Computed values

At the rev-vdW-DF2 level, Pt_Rh in the outermost atomic layer of Rh(110) (remark: this method missed its lab check on pure metals; run without spin, though it may be magnetic) shows a substitution energy (Pt taken from solid Pt, Rh returned to solid Rh) of -0.34 eV and a segregation energy (from the like site 5.2 Å deep, negative if this site is favored) of -0.31 eV.

At the BEEF-vdW on rescaled rev-vdW-DF2 geometries level, the In_Si defect in the topmost plane of the Si-terminated (011) surface of PtSi (axes b < a < c) (remark: the same calculation in rev-vdW-DF2 missed its lab check on pure metals) shows a substitution energy (In taken from gaseous InH3 minus 3/2 H2, Si returned to solid Si) of -2.49 eV and a segregation energy (from the like site 5.1 Å deep, negative if this site is favored) of -1.15 eV.

According to BEEF-vdW on rescaled rev-vdW-DF2 geometries, the Si/Ti-terminated (131) surface of C54-type TiSi2 containing one B-on-Ti point defect 2.8 Å deep (axes a < b < c, B relaxes off the site) (remark: the same calculation in rev-vdW-DF2 missed its lab check on pure metals; a host atom moved far off its site; metastable, as the impurity lies lower away from the site) has a substitution energy (B taken from gaseous BH3 minus 3/2 H2, Ti returned to solid Ti) of 3.19 eV.

At the r2SCAN+rVV10 on rescaled rev-vdW-DF2 geometries level, C in place of one Al atom 5.8 Å below the Al-terminated RuAl(100) surface (C relaxes off the site) (remark: the same calculation in rev-vdW-DF2 missed its lab check on pure metals) shows a substitution energy (C taken from gaseous CH4 minus 2 H2, Al returned to solid Al) of 5.26 eV.

According to RPBE on rescaled rev-vdW-DF2 geometries, Cu in place of one Mo atom 3.1 Å below the Si-terminated tetragonal MoSi2(112) surface (remark: the same calculation in rev-vdW-DF2 missed its lab check on pure metals) has a substitution energy (Cu taken from solid Cu, Mo returned to solid Mo) of 2.35 eV and a segregation energy (from the like site 5.0 Å deep, negative if this site is favored) of -0.49 eV.

At the BEEF-vdW on rescaled rev-vdW-DF2 geometries level, substitutional As on one Si site 4.5 Å below the Si-terminated IrSi(011) surface (axes b < a < c) (remark: the same calculation in rev-vdW-DF2 missed its lab check on pure metals; a whole plane shifted sideways, so it may depend on the slab's size) shows a substitution energy (As taken from gaseous AsH3 minus 3/2 H2, Si returned to solid Si) of 0.30 eV.

At the r2SCAN+rVV10 on rescaled rev-vdW-DF2 geometries level, Ru_Ta in the outermost atomic layer of Ta(110) (remark: the same calculation in rev-vdW-DF2 missed its lab check on pure metals) shows a substitution energy (Ru taken from solid Ru, Ta returned to solid Ta) of -1.05 eV and a segregation energy (from the like site 4.6 Å deep, negative if this site is favored) of 0.23 eV.

At the BEEF-vdW on rescaled rev-vdW-DF2 geometries level, the W_Si defect in the topmost plane of the Si-terminated (10-12) surface of NbSi2 (W relaxes off the site) (remark: the same calculation in rev-vdW-DF2 missed its lab check on pure metals) shows a substitution energy (W taken from solid W, Si returned to solid Si) of 3.01 eV and a segregation energy (from the like site 4.1 Å deep, negative if this site is favored) of 0.60 eV.

According to PBEsol on r2SCAN geometries, Cu on Ru's site in amorphous Ru50Ta50 (mean over sites) (remark: not checked against measurements; a learned potential made the glass; only 2 sites gave a value) has a substitution energy (against bulk Cu and bulk Ru) of 0.32 eV.

At the BEEF-vdW on rescaled rev-vdW-DF2 geometries level, I in place of one Ti atom 3.8 Å below the Si/Ti-terminated Ti5Si3(0001) surface (remark: the same calculation in rev-vdW-DF2 missed its lab check on pure metals) shows a substitution energy (I taken from gaseous HI minus ½ H2, Ti returned to solid Ti) of 5.70 eV.

According to RPBE on rescaled rev-vdW-DF2 geometries, Ta in place of one Co atom 0.2 Å below the Al/Co-terminated CoAl(110) surface (remark: the same calculation in rev-vdW-DF2 missed its lab check on pure metals) has a substitution energy (Ta taken from solid Ta, Co returned to ferromagnetic solid Co) of 1.47 eV.

According to rev-vdW-DF2, Al substituting for one W atom at a depth of 5.1 Å in Si-terminated tetragonal WSi2(112) (remark: this method missed its lab check on pure metals) has a substitution energy (Al taken from solid Al, W returned to solid W) of 2.20 eV.

According to rev-vdW-DF2, substitutional As on one Si site 4.2 Å below the Si-terminated TaSi2(10-12) surface (remark: this method missed its lab check on pure metals) has a substitution energy (As taken from gaseous AsH3 minus 3/2 H2, Si returned to solid Si) of -0.36 eV.

At the r2SCAN+rVV10 on rescaled rev-vdW-DF2 geometries level, substitutional Mo on one Al site 2.3 Å below the Al-terminated θ-CuAl2(001) surface (remark: the same calculation in rev-vdW-DF2 missed its lab check on pure metals) shows a substitution energy (Mo taken from solid Mo, Al returned to solid Al) of 0.84 eV and a segregation energy (from the like site 4.7 Å deep, negative if this site is favored) of 0.20 eV.

According to r2SCAN+rVV10 on rescaled rev-vdW-DF2 geometries, Al in place of one Sc atom 2.6 Å below the Sc-terminated ScSi(010) surface (axes c < a < b) (remark: the same calculation in rev-vdW-DF2 missed its lab check on pure metals) has a substitution energy (Al taken from solid Al, Sc returned to solid Sc) of 2.74 eV.

According to r2SCAN+rVV10 on rescaled rev-vdW-DF2 geometries, Hf in place of one Ir atom 3.8 Å below the Ir(100) surface (remark: the same calculation in rev-vdW-DF2 missed its lab check on pure metals; the real surface reconstructs, unlike this one) has a substitution energy (Hf taken from solid Hf, Ir returned to solid Ir) of -2.43 eV.

According to RPBE on rescaled rev-vdW-DF2 geometries, the Mg_Ni defect 0.2 Å beneath the Al/Ni-terminated (110) surface of NiAl (Mg relaxes off the site) (remark: the same calculation in rev-vdW-DF2 missed its lab check on pure metals) has a substitution energy (Mg taken from solid Mg, Ni returned to ferromagnetic solid Ni) of 0.46 eV and a segregation energy (from the like site 4.2 Å deep, negative if this site is favored) of -1.57 eV.

According to BEEF-vdW on rescaled rev-vdW-DF2 geometries, the CsCl-type RuSi(110) slab with one Ag-for-Si substitution 2.1 Å below its Ru/Si-terminated surface (remark: the same calculation in rev-vdW-DF2 missed its lab check on pure metals) has a substitution energy (Ag taken from solid Ag, Si returned to solid Si) of 3.17 eV and a segregation energy (from the like site 4.2 Å deep, negative if this site is favored) of 0.23 eV.

According to rev-vdW-DF2, Sc substituting for one Co atom at a depth of 0.7 Å in Si-terminated CoSi2(111) (Sc relaxes off the site) (remark: this method missed its lab check on pure metals; the thin clean slab is slightly more stable with its upper planes slid; metastable, as a structure with a displaced host atom lies lower) has a substitution energy (Sc taken from solid Sc, Co returned to ferromagnetic solid Co) of 0.62 eV.

According to RPBE on rescaled rev-vdW-DF2 geometries, P substituting for one Mo atom at a depth of 4.1 Å in Si-terminated Mo3Si(110) (remark: the same calculation in rev-vdW-DF2 missed its lab check on pure metals) has a substitution energy (P taken from gaseous PH3 minus 3/2 H2, Mo returned to solid Mo) of 1.13 eV.

According to BEEF-vdW on rescaled rev-vdW-DF2 geometries, Ge_Ni in FM Ni(100) (site depth 5.2 Å) (remark: the same calculation in rev-vdW-DF2 missed its lab check on pure metals) has a substitution energy (Ge taken from solid Ge, Ni returned to ferromagnetic solid Ni) of -0.82 eV.

According to BEEF-vdW on rescaled rev-vdW-DF2 geometries, Mo(100) with one Mo atom 4.6 Å below the surface replaced by Ru (remark: the same calculation in rev-vdW-DF2 missed its lab check on pure metals) has a substitution energy (Ru taken from solid Ru, Mo returned to solid Mo) of 0.38 eV.

According to BEEF-vdW on rescaled rev-vdW-DF2 geometries, substitutional Ti at the Co site 0.9 Å below the Co/Si-terminated CoSi(100) surface (remark: the same calculation in rev-vdW-DF2 missed its lab check on pure metals; the clean slab may be magnetic) has a substitution energy (Ti taken from solid Ti, Co returned to ferromagnetic solid Co) of 0.13 eV.

At the RPBE on rescaled rev-vdW-DF2 geometries level, Ta in place of one Rh atom 0.2 Å below the Al/Rh-terminated RhAl(110) surface (remark: the same calculation in rev-vdW-DF2 missed its lab check on pure metals) shows a substitution energy (Ta taken from solid Ta, Rh returned to solid Rh) of 2.86 eV and a segregation energy (from the like site 4.3 Å deep, negative if this site is favored) of -0.57 eV.

According to rev-vdW-DF2, Ti(0001) with one Ti atom 2.2 Å below the surface replaced by Sb (remark: this method missed its lab check on pure metals; magnetic, but relaxed without spin) has a substitution energy (Sb taken from gaseous SbH3 minus 3/2 H2, Ti returned to solid Ti) of -2.37 eV.

According to BEEF-vdW on rescaled rev-vdW-DF2 geometries, Cl substituting for one Zr atom at a depth of 4.6 Å in Si-terminated ZrSi2(021) (axes c < a < b, Cl relaxes off the site) (remark: the same calculation in rev-vdW-DF2 missed its lab check on pure metals) has a substitution energy (Cl taken from gaseous HCl minus ½ H2, Zr returned to solid Zr) of 5.61 eV.

At the rev-vdW-DF2 level, Nb_W in the outermost atomic layer of W(110) (remark: this method missed its lab check on pure metals) shows a substitution energy (Nb taken from solid Nb, W returned to solid W) of -0.71 eV and a segregation energy (from the like site 4.4 Å deep, negative if this site is favored) of -0.32 eV.

According to rev-vdW-DF2, substitutional Hf on one Al site 4.0 Å below the Al-terminated Al3Ta(110) surface (remark: this method missed its lab check on pure metals) has a substitution energy (Hf taken from solid Hf, Al returned to solid Al) of 0.63 eV.

At the PBEsol on r2SCAN geometries level, Al substituting for Ti in amorphous TiSi (mean over sites) (remark: not checked against measurements; a learned potential made the glass) shows a substitution energy (against bulk Al and bulk Ti) of 1.11 eV.

According to rev-vdW-DF2, Ta in place of one Al atom 5.5 Å below the Al-terminated γ-TiAl(110) surface (indices of the four-atom cell) (remark: this method missed its lab check on pure metals) has a substitution energy (Ta taken from solid Ta, Al returned to solid Al) of 1.04 eV.

At the r2SCAN+rVV10 on rescaled rev-vdW-DF2 geometries level, substitutional Nb at a top-layer Si site of Ni/Si-terminated NiSi(111) (axes b < a < c) (remark: the same calculation in rev-vdW-DF2 missed its lab check on pure metals) shows a substitution energy (Nb taken from solid Nb, Si returned to solid Si) of 1.18 eV and a segregation energy (from the like site 4.9 Å deep, negative if this site is favored) of -0.48 eV.

According to BEEF-vdW on rescaled rev-vdW-DF2 geometries, the Ti_Sc defect 0.2 Å beneath the Al/Sc-terminated (111) surface of Al3Sc (remark: the same calculation in rev-vdW-DF2 missed its lab check on pure metals) has a substitution energy (Ti taken from solid Ti, Sc returned to solid Sc) of 0.12 eV and a segregation energy (from the like site 4.9 Å deep, negative if this site is favored) of -0.14 eV.